rVV10 gives O1-NiO₂ in P3̄m1 (uniaxial strain ε = +0.8% along [11̄00]) (remark: doubtful: it relaxed to a cell whose proportions differ from the given one's by over 8%) an effective mass of electrons of 0.74 m0.
r²SCAN gives Ta₄Ir₅P₅ in I4̄ (pressurized to 4 GPa) (remark: doubtful) an effective mass of electrons of 0.38 m0.
OFR2 predicts that C₁₀H₂F₄O₂Te in P1̄ has an effective mass of electrons of 1.13 m0.
r²SCAN+D3(BJ) gives HP1-SiS₂ (ε = -3.6% along [001], all other strain components zero) an effective mass of electrons of 0.55 m0.
TASK predicts that Sn₂Pb₂SSe₃ in P3m1 (pressurized to 4.5 GPa) has an effective mass of electrons of 0.21 m0.
r²SCAN predicts that Ba₄AgYO₆ in Cmcm (pressurized to 20 GPa) has an effective mass of electrons of 0.64 m0.
r²SCAN gives Pb4STe3 in R-3m (-1.5% biaxial strain in the (0001) plane) an effective mass of electrons of 0.16 m0.
WC gives BaF2 in P63/mmc (at 8 GPa) an effective mass of electrons of 0.56 m0.
GGA-PBEsol gives Sr₂SnO₄ in P4₂/ncm an effective mass of electrons of 0.39 m0.
GGA-PBEsol gives Sc₆WO₁₂ in R3̄ (pressurized to 4.5 GPa) (remark: doubtful) an effective mass of electrons of 3.87 m0.
LAK gives Cd4SnSiO8 in P2/m an effective mass of electrons of 0.21 m0.
WC gives 3R β-CuCNS (uniaxial strain ε = +1.6% along [112̄0]) an effective mass of electrons of 0.51 m0.
r²SCAN predicts that Sr2ZnWO6 in Fm-3m has an effective mass of electrons of 1.68 m0.
GGA-PBEsol predicts that LuSiNO2 in Imma (on the lattice of LuTiNO2) has an effective mass of electrons of 0.61 m0.
rev-vdW-DF2 gives HfSSe in P63mc an effective mass of electrons of 0.51 m0.
r²SCAN gives K₂SrPbI₆ in Fm3̄m an effective mass of electrons of 0.36 m0.